First-principles data

crystal & symmetry & case & functional & result \\
\hline
NiPtAu2Ag4 & Pc & 2 + 2 superlattice & MACE-MPA-0 (machine-learned potential) & polycrystalline shear modulus in the Voigt-Reuss-Hill approximation 32.39 GPa; polycrystalline Young's modulus (Hill) 88.72 GPa; Poisson's ratio (Hill) 0.369; longitudinal sound velocity v_l (polycrystalline) 3.426 km/s; transverse elastic wave velocity in the polycrystal 1.559 km/s; θ_D^el 204.3 K \\
Zr4SeS & #12 & - & DFT-LDA & DOS within ~0.4 eV of E_F 0.633 states/eV per atom \\